transition-state theory on rev-vdW-DF2//r2SCAN+rVV10 predicts that the reaction BH2* → BH* + H* (decomposition of an adsorbed fragment; the group's H moves to a surface Si atom that is three or more bonds from its site, and its B atom bonds to a surface Si atom that is two bonds from its site) at the two atoms of one dimer (Si-BH2 and Si-H) on otherwise adsorbate-free Si(001)-2×1 at −1.5% in-plane strain (lateral cell area of 2.29 nm²) (remark: r2SCAN+rVV10 missed its lab check on barriers; a lower path may exist; a state with two lone dangling bonds may have a lower, spin-polarized form; the surface rearranged as it relaxed) has a log10[k(400 °C)/s⁻¹], starting from the first state of the path of 1.5, a log10[k(600 °C)/s⁻¹], starting from the first state of the path of 4.3, a log10[k(800 °C)/s⁻¹], starting from the first state of the path of 6.1 and a log10[k(1000 °C)/s⁻¹], starting from the first state of the path of 7.3.
transition-state theory on HSE06-D3(BJ)//r2SCAN+rVV10 with a CCSD(T) cluster correction predicts that the etch step (*O)3Si(CH3) + HF(g) + H2O(g) → (*O)2SiF(CH3) + *OH + H2O(g) (HF breaking the Si-O back bond, with H2O as the proton's relay) on SiO2 (amorphous, Si-CH3 coverage 4.1 nm⁻²) (Si center with bond distances of 1.61, 1.64 and 1.66 Å to O and 1.84 Å to C before reaction, 1.66 Å bond cleaved, 1.45 nm² simulation cell) (remark: r2SCAN+rVV10 missed its lab check on barriers; may include the release of crowding strain; one patch of a glass that a learned potential made; one site of one small amorphous model) has a common logarithm of the rate coefficient in s⁻¹ for crossing the barrier from the adsorbed state at 25 °C of -9.5, a common logarithm of the rate coefficient in s⁻¹ for crossing the barrier from the adsorbed state at 250 °C of -1.1 and a common logarithm of the rate coefficient in s⁻¹ for crossing the barrier from the adsorbed state at 600 °C of 3.4.
transition-state theory on r2SCAN+rVV10 predicts that the reaction SiH3CH3(g) → SiH3* + CH3* (dissociative adsorption; SiH3 goes to the Ge atom and CH3 to the Si atom) at neighbouring atoms of two dimers in one row (bare Si and bare Ge) on Si(001)-(2×1):H surface, apart from the reacting sites (lateral cell area of 2.36 nm²) (remark: this method missed its lab check on barriers) has a log10 of the rate coefficient in s⁻¹ for crossing the barrier out of the adsorbed state at 800 °C of 7.1 and a log10 of the rate coefficient in s⁻¹ for crossing the barrier out of the adsorbed state at 1000 °C of 7.9.
transition-state theory on ωB97M-V//r2SCAN+rVV10 gives the reaction O-H* + O-WF5* → (O)2WF4* + HF (later ligand exchange; following O-H* + WF6 → O-WF5* + HF; the grafted W is bonded to one O of the surface) on hydroxylated α-Al2O3(0001) with 15.3 bridging OH/nm² (lateral cell area of 1.37 nm²) (remark: r2SCAN+rVV10 missed its lab check on barriers) a base-10 logarithm of the barrier-crossing rate constant in s⁻¹ at 100 °C of -5.6, a base-10 logarithm of the barrier-crossing rate constant in s⁻¹ at 200 °C of -2.0, a base-10 logarithm of the barrier-crossing rate constant in s⁻¹ at 300 °C of 0.3 and a base-10 logarithm of the barrier-crossing rate constant in s⁻¹ at 400 °C of 1.9.